Computed values

## orthorhombic Mn₂FePb₃ [Cmmm, no. 65], on the lattice of Mn2FeSn3
DFT (LDA) results
N(E) within ~0.2 eV of EF: 0.552 states/eV per atom
spin polarization around the Fermi energy: -32.64 %
largest local spin magnetic moment μ_spin: 2.121 μB
magnetocrystalline anisotropy energy (positive for an easy axis): 0.505 meV atom⁻¹
magnetocrystalline anisotropy energy per unit volume (positive values favor an easy axis): 4.763 MJ/m³
element-resolved orbital moment for the most magnetic element: 0.073 μB

## hexagonal CeRhIn [P6̄2m, no. 189], +1.5% biaxial strain in the (0001) plane, other dimensions held
DFT (r2SCAN) results
N(E) within ~0.2 eV of EF: 1.375 states/eV per atom
strain-induced change in total energy: 5.894 meV atom⁻¹
average in-plane stress (tensile positive): 3.227 GPa

## tetragonal IrPtAg₂Al₄ [P4mm, no. 99], +3% uniaxial strain along [100]
hybrid DFT (HSE06) results
N(E) within ~0.2 eV of EF: 0.236 states/eV per atom
strain-induced change in total energy: 5.549 meV atom⁻¹
σ_uniaxial (tensile > 0): 3.138 GPa

## CaTiIrAl [P4/nmm]
DFT (LDA) results
remark: doubtful: the average over energy may be far from the value at the Fermi level itself, and can even change the other way
N(E) within ~0.2 eV of EF: 0.331 states/eV per atom

## hexagonal Zr₂Rh₂GaAl [P6̄m2, no. 187]
DFT (r2SCAN) results
N(E) within ~0.2 eV of EF: 0.600 states/eV per atom

## tetragonal S [I4/mmm, no. 139], at 3 GPa
optPBE-vdW results
N(E) within ~0.2 eV of EF: 0.329 states/eV per atom
avg. Fermi velocity vF: 8.691 10⁵ m/s

## tetragonal CdCu₄S₅ [I4̄, no. 82], on the lattice of MnCu4S5
DFT (r2SCAN) results
N(E) within ~0.2 eV of EF: 0.673 states/eV per atom

## rhombohedral TaZrW₂C₃ [R3m, no. 160]
DFT (r2SCAN) results
N(E) within ~0.2 eV of EF: 0.401 states/eV per atom

## orthorhombic Ru₅Ir [Cmmm, no. 65]
vdW-DF results
N(E) within ~0.2 eV of EF: 0.997 states/eV per atom

## Hf4NiGaN2 [P-6m2], on the lattice of Hf4ZnGaN2
DFT (PBEsol) results
N(E) within ~0.2 eV of EF: 0.585 states/eV per atom

## La4NbAs2Te [P2/m], on the lattice of La4SbAs2Te
HSE12 results
remark: doubtful: the run may have ended in a false, metastable or unconverged electronic or spin state
N(E) within ~0.2 eV of EF: 0.493 states/eV per atom

## orthorhombic Bi₅As₄Te [Immm, no. 71]
BEEF-vdW results
N(E) within ~0.2 eV of EF: 0.391 states/eV per atom

## Zn2RhAl3 [R-3m], at 10 GPa
BLYP results
N(E) within ~0.2 eV of EF: 0.308 states/eV per atom

## rhombohedral CuMg₃O₄ [R3̄m, no. 166], on the lattice of CdMg3O4
PBEsol+U results
N(E) within ~0.2 eV of EF: 0.494 states/eV per atom
spin polarization around the Fermi energy: -100 %
largest local spin magnetic moment μ_spin: 0.526 μB

## CoNiHf3Si4 [Cm]
DFT (PBEsol) results
N(E) within ~0.2 eV of EF: 0.514 states/eV per atom

## CrNi6Si [P4/mmm]
AM05 results
N(E) within ~0.2 eV of EF: 0.952 states/eV per atom
spin polarization around the Fermi energy: 62.80 %
largest local spin magnetic moment μ_spin: 1.664 μB